Simulation summary

According to r²SCAN, AlPtTh [P-62m] has a formation enthalpy of -1.15 eV atom⁻¹.

According to r²SCAN, strontium magnesium tetrafluoride [Cmcm] has a formation enthalpy of -3.98 eV atom⁻¹.

At the r²SCAN level, Ag11Yb3 [Amm2] shows a formation enthalpy of -0.19 eV atom⁻¹.

At the r²SCAN level, Li3PdHF2 [P-6m2] shows a formation enthalpy of -1.87 eV atom⁻¹.

At the r²SCAN level, TaTiBaKO6 [R3m] shows a formation enthalpy of -3.16 eV atom⁻¹.

According to r²SCAN, Al4NiLaGe2 [R-3m] has a formation enthalpy of -0.57 eV atom⁻¹.

According to r²SCAN, Pb2ZnWO6 [R3m] has a formation enthalpy of -1.78 eV atom⁻¹.

At the r²SCAN level, Ga2Al4O9 [C2/c] shows a formation enthalpy of -2.89 eV atom⁻¹.